With HSE, we obtain for a pair made of lanthanum incorporated on the hafnium sublattice and tantalum incorporated on the hafnium sublattice in m-hafnium dioxide (charge -1, spin 1/2, about C1 symmetry, nucleus: Hf with 7 O at 2.05 to 2.23 Å, 3.39 Å from the atom with the most spin) a local spin population from Voronoi analysis of 0.008 electrons, a net s-electron spin within the atom's projector augmented-wave sphere of 0.001 electrons and an atomic d spin population ρd (PAW sphere) of 0.007 electrons.